Simulation summary

orthorhombic FeAl intermetallic (space group No. 62) by DFT (PBEsol) → ρ 5.553 g/cc, avg. NN distance rNN 2.510 Å, lattice parameter a 4.605 Å, b-axis lattice constant 4.183 Å, lattice parameter c 5.143 Å, ⟨d⟩ from the Al site to its 2 NNs 2.533 Å; vs experiment: FeAl (Pm-3m): density = 5.6 g/cm³
monoclinic SrCa4MgSe6 (strontium calcium magnesium selenide) (space group No. 12) by HSE06 hybrid DFT → ρ 3.967 g/cc, avg. NN distance rNN 2.887 Å, lattice parameter a 7.242 Å, b-axis lattice constant 12.61 Å, lattice parameter c 7.234 Å, lattice parameter β (conventional cell) 109.1 °
BeHgZn2Se4 (space group R3m) by DFT (PBEsol) → ρ 6.055 g/cc, avg. NN distance rNN 2.384 Å, lattice parameter a 3.968 Å, lattice parameter c 39.59 Å, ⟨d⟩ from the Se site to its 4 NNs 2.453 Å
Y4SiGeTe2 (space group Cmmm) by r2SCAN meta-GGA → ρ 5.402 g/cc, avg. NN distance rNN 2.998 Å
orthorhombic RbAg3Br6 (rubidium silver bromide) (space group No. 65) by r2SCAN meta-GGA → ρ 4.801 g/cc, avg. NN distance rNN 2.684 Å, lattice parameter a 9.792 Å, b-axis lattice constant 14.48 Å, lattice parameter c 4.333 Å, avg. 1NN shell distance (Br site) 2.749 Å
cubic Hf3NbN (hafnium niobium nitride) (space group No. 221) by r2SCAN meta-GGA → ρ 12.22 g/cc, avg. NN distance rNN 2.402 Å, lattice parameter a 4.436 Å, ⟨d⟩ from the Nb site to its 12 NNs 3.137 Å
monoclinic Na2Li4Ac2BiSb3 (space group No. 8) by HSE06 hybrid DFT → ρ 5.846 g/cc, avg. NN distance rNN 2.974 Å, lattice parameter a 17.74 Å, b-axis lattice constant 4.805 Å, lattice parameter c 8.315 Å, lattice parameter β (conventional cell) 117.9 °
tetragonal Ta2Ga intermetallic (space group No. 139) by r2SCAN meta-GGA → ρ 14.07 g/cc, avg. NN distance rNN 2.813 Å, lattice parameter a 3.412 Å, lattice parameter c 8.751 Å, ⟨d⟩ from the Ga site to its 14 NNs 3.001 Å